Formula; Case; Functional; Remark; ⁷¹Ga quadrupolar coupling constant C_Q [MHz]; Electric field gradient asymmetry parameter
non-crystalline In–Ga–Zn oxide with [In]:[Ga]:[Zn] = 1:1:2; "Ga atom (bonded to 4 O and 1 H; to 4 O without the defect; 1.76 Å from the defect) at interstitial H (charge -1; as H on metal; nearest metals Zn at 1.6 Å, Ga at 1.8 Å, Zn at 2.9 Å, Ga at 3.0 Å and Ga at 3.3 Å)"; r²SCAN; "such values missed their lab check; a learned potential made the glass; usually not the lowest form at this charge; includes a lasting rearrangement of the glass"; -10.8; 0.25